With rev-vdW-DF2, we obtain for AlCpI2 adsorbed on Al/Cu-terminated θ-CuAl2(101) a d<sub>min</sub>(Al–Cu), adsorbate Al to surface Cu of 2.33 angstrom, a shortest bond from adsorbate Al to surface Al of 3.12 angstrom, a d<sub>min</sub>(I–Al), adsorbate I to surface Al of 2.76 angstrom, an Al–C bond length in the adsorbate of 2.09 angstrom, a longest C-C bond length in the adsorbate of 1.46 angstrom and a r<sub>max</sub>(Al–I), adsorbate-internal bonds of 2.85 angstrom.